First-principles data

SrInGe (P63/mmc)
functional: r2SCAN
DOS(EF): 0.26 per eV per atom

Fe3NiSb12 (iron nickel antimonide) (R-3, #148)
functional: r2SCAN
DOS(EF): 0.091 per eV per atom